1. Mo2ReS8Ta (Pmm2, #25), under biaxial strain of +1% in the (010) plane: HSE06@PBE calculated band-gap energy 0.98 eV
2. OPtSeZn (R3m, #160): PET-OMat-S (machine-learned potential) elastic stiffness coefficient c44 22.66 GPa, νH 0.405
3. ErAgSn (F-43m): SevenNet-0 (machine-learned potential) longitudinal sound speed in the polycrystalline material 3.361 km/s, shear sound speed (polycrystalline) 1.459 km/s, elastic Debye temperature θD 167.1 K
4. Bi2O2S (I4/mmm, #139): GGA-PBEsol bulk modulus K 93 GPa